DFT results

OH-terminated amorphous TiO2 (4.1 OH nm⁻²), reaction C5H13O2Si* + H* → C3H8 + C2H6O2Si* at a full inhibitor layer of trimethoxy(propyl)silane (bound by Si(nPr)(OMe)3 + H* → SiC5H13O2* + CH4O; 2.0 per nm²), surface cell area 1.46 nm² by r2SCAN+rVV10 (remark: one patch of a glass that a learned potential made; other bonds change too) -> Bader charge of the reacting O atom at the transition state -1.33 e, Bader charge of the reacting H atom at the transition state 0.47 e, Bader charge of the reacting Si atom at the transition state 3.27 e, Bader charge of the reacting C atom at the transition state -0.62 e
2H-tungsten(IV) selenide, substitutional strontium impurity at the tungsten site by r2SCAN+rVV10 (remark: this charge state isn't settled) -> d_min(Sr–Se), q = -1 2.77 Å, off-centre displacement of the Sr atom at charge -1 0.02 Å
gas-phase electron-impact dissociative ionization e + TiCl3(NC4H8) → TiCl3⁺ + NC4H8 + 2e, ligand: pyrrolidino by ωB97M-V//ωB97X-D3(BJ) (remark: not checked against measurements) -> 0 K thermochemical threshold energy 12.08 eV
beta-trisilicon tetranitride, substitutional boron impurity at the nitrogen site, Wyckoff position 2c, coordinated by 3 Si at an average distance of 1.73 Å by DD-RSH-CAM -> 300 K emission peak width (FWHM) for capture of a VBM hole by the -1 charge state 0.68 eV